DFT results

| Compound | Symmetry | Method | Formation energy [eV per atom] |
|---|---|---|---|
| cubic GaMoTa2 | No. 225 | DFT (PBE) | 0.01 |
| orthorhombic AlIn2PSb2 | No. 44 | PET-OMAD-S (machine-learned potential) | -0.12 |
| orthorhombic rubidium triiodoplumbate | No. 63 | DFT (PBEsol) | -1.17 |
| trigonal TaMoSe2Te2 | No. 156 | r2SCAN+D3(BJ) | -0.56 |